Task: estimate the MACE-MPA-0 (machine-learned potential) result for Ta2MoFe (Fm-3m) (remark: without LO-TO splitting).
Answer: top optical phonon 263 cm-1